[r2SCAN meta-GGA] rhombohedral Sc8PTe4S3 (R-3m, #166): formation energy = -1.7 eV/atom
[r2SCAN+U] monoclinic Li3MnP2O8 (C2/c, #15): formation energy = -2.5 eV/atom
[r2SCAN meta-GGA] orthorhombic Pt3Fe3V2 (Pmmm, #47): formation energy = -0.4 eV/atom
[r2SCAN meta-GGA] Ca4SiP (I41/amd): formation energy = -0.8 eV/atom
[r2SCAN+U] triclinic Ni5Na2O10 (P-1, #2): formation energy = -1.1 eV/atom
[r2SCAN meta-GGA] KLaRhO3 (C2/m): formation energy = -2.2 eV/atom
[r2SCAN meta-GGA] VPd6Tl (P4/mmm): formation energy = -0.3 eV/atom
[r2SCAN meta-GGA] monoclinic AmBiRa2O6 (C2/m, #12): formation energy = -2.5 eV/atom
[r2SCAN+rVV10] monoclinic IrLa4Te2Se (P2/m, #10): formation energy = -1.7 eV/atom
[r2SCAN meta-GGA] tetragonal Pd3ZrSr2As4 (P-4m2, #115): formation energy = -1.0 eV/atom
[r2SCAN+rVV10] monoclinic HfNa2RbCl8 (P2/m, #10): formation energy = -2.0 eV/atom
[r2SCAN meta-GGA] monoclinic RhCrV3 (C2/m, #12): formation energy = -0.2 eV/atom
[r2SCAN meta-GGA] orthorhombic CoSbP (Pbca, #61): formation energy = -0.3 eV/atom
[r2SCAN meta-GGA] orthorhombic Bi2YbS4 (Pnma, #62): formation energy = -1.0 eV/atom
[r2SCAN meta-GGA] hexagonal AuRbCsH3 (P63/mmc, #194): formation energy = -0.3 eV/atom
[r2SCAN meta-GGA] tetragonal ZnMgLaGe2 (I-4m2, #119): formation energy = -0.6 eV/atom